a single Sn adatom on Mo(110) by r2SCAN+rVV10 => adatom–Mo bond length (shortest) at the lowest-barrier diffusion transition state 2.74 Å, height h at the TS of the most favorable hop, above the top atom of the clean surface 2.30 Å, Bader charge at the transition state for the most favourable hop -0.05 e, magnitude of the adatom's Hirshfeld spin moment at the transition state of the lowest-barrier hop 0.00 Bohr magnetons
a single Co adatom on one layer of pseudomorphic Mo on Ru(0001) by r2SCAN+rVV10 (remark: functionals disagree on its spin; the added element's arrangement is assumed) => adatom–Mo bond length (shortest) at the lowest-barrier diffusion transition state 2.50 Å, height h at the TS of the most favorable hop, above the top atom of the clean surface 1.92 Å, Bader charge at the transition state for the most favourable hop -0.11 e, magnitude of the adatom's Hirshfeld spin moment at the transition state of the lowest-barrier hop 2.19 Bohr magnetons